MS2 run on hexagonal B2NP (P-6m2, no. 187) finished: theoretical band gap = 0.00 eV
DFT-PBEsol run on rhombohedral PbCdSSe (R3m, no. 160), at 4 GPa finished: theoretical band gap = 0.38 eV
DFT (LDA) run on trigonal PbSiGe2 (P3m1, no. 156) (remark: doubtful: it includes the strain energy of another functional's geometry) finished: formation energy from the elements = 0.24 eV per atom
PET-OMat-S (machine-learned potential) run on monoclinic Hg4Cr2As3I3 (Pm, no. 6), under biaxial strain of -1.5% in the (100) plane finished: E_strain = 1.314 meV per atom, average in-plane stress (tensile positive) = -0.422 GPa